We ran transition-state theory on PBE0-D3(BJ) on the gas-phase reaction W(NMe2)6 + H2O → W(NMe2)5(OH) + HNMe2 (remark: not checked against measurements; the barrier from the reactants' complex may be much higher) and found that its log10 of the reaction frequency per molecule (s⁻¹) in 100 Pa of co-reactant at 200 °C is -20.1, its log10 of the reaction frequency per molecule (s⁻¹) in 100 Pa of co-reactant at 300 °C is -16.2 and its log10 of the reaction frequency per molecule (s⁻¹) in 100 Pa of co-reactant at 400 °C is -13.5.